Computed values

compound & symmetry & case & theory & calculated band gap [eV] \\
\hline
Ga2AlP2As & I-4m2 & on the lattice of In2AlP2As & r2SCAN meta-GGA & 1.0 \\
Cu$_2$ClBr & P3m1, trigonal & - & DFT (PBE) & 0.4 \\
WMo$_3$S$_8$ & P$\bar{6}$m2, hexagonal & - & PBE+D3(BJ) & 0.8 \\
Mg$_2$ScTa & Pmm2, orthorhombic & (001) in-plane biaxial strain of +0.8% & r2SCAN meta-GGA & 0.0 \\